Simulation summary

Compound  Case  Method  Remark  Reaction energy of the ligand's uptake [eV]
MgCl2(10-14)  reaction Mg* + Cl* + Htfac(g) → Mg(tfac)* + HCl(g) (tfac = trifluoroacetylacetonate) at a top Mg atom (originally bonded to 5 Cl), 1.56 nm² cell  HSE06-D3(BJ)//r2SCAN+rVV10  not checked against measurements  -0.05
fluorinated (-111) surface of monoclinic HfO2 with 18.3 F atoms per nm²  reaction Hf(tfac)* + F* + Htfac(g) → Hf(tfac)2* + HF(g) (tfac = trifluoroacetylacetonate) at a top Hf atom (originally bonded to 6 F; already out on the surface, 6.3 Å from its lattice site), in a rebuilt form of the surface, 1.31 nm² cell  rev-vdW-DF2//r2SCAN+rVV10  not checked against measurements; crowded by its periodic images; the surface has many rebuilt forms, and lower ones may exist; the surface is metastable, as it has a lower form  -0.45
α-AlF3(01-12) at its sixfold site  reaction Al(PMe3)* + PMe3(g) → Al(PMe3)2* at a top Al atom (originally bonded to 6 F), 1.92 nm² cell  RPBE//r2SCAN+rVV10  not checked against measurements; a state may be metastable  1.23
HfF4(-111)  reaction Hf* + F* + Hacac(g) → Hf(acac)* + HF(g) at a top Hf atom (originally bonded to 6 F), 1.78 nm² cell  RPBE//r2SCAN+rVV10  not checked against measurements  0.13
fluorinated bixbyite Y2O3(111) with 3.1 F/nm²  reaction Y* + TMEDA(g) → Y(TMEDA)* (TMEDA = tetramethylethylenediamine) at a top Y atom (originally bonded to 3 O and 3 F), 1.94 nm² cell  HSE06-D3(BJ)//r2SCAN+rVV10  not checked against measurements  -1.14
HfF4(100)  reaction Hf(NH2)* + F* + NH3(g) → Hf(NH2)2* + HF(g) at a top Hf atom (originally bonded to 6 F), 1.52 nm² cell  RPBE//r2SCAN+rVV10  not checked against measurements  0.95
fluorinated α-Al2O3(0001) with 10.2 F/nm²  reaction Al* + F* + HCOOH(g) → Al(HCOO)* + HF(g) at a top Al atom (originally bonded to 3 F and 3 O), in a rebuilt form of the surface, 1.37 nm² cell  r2SCAN+rVV10  not checked against measurements; the surface has many rebuilt forms, and lower ones may exist  -1.14
fluorinated rutile SnO2(110), with 9.3 F per nm²  reaction Sn(CF3COO)3* + F* + CF3COOH(g) → Sn(CF3COO)4* + HF(g) at a top Sn atom (originally bonded to 5 O and 1 F), 1.29 nm² cell  r2SCAN+rVV10  not checked against measurements; a state may be metastable; sensitive to the slab's thickness  1.30